First-principles data

gaseous MoCl2Br, name: bromodichloromolybdenum
functional: ωB97M-V//ωB97X-D3(BJ)
Mo 4d share of the orbital emptied by vertical ionization: 66 %
Br 4p share of the orbital emptied by vertical ionization: 24 %
Cl 3p share of the orbital emptied by vertical ionization: 8 %
root-mean-square radius of the orbital emptied by vertical ionization: 1.7 Å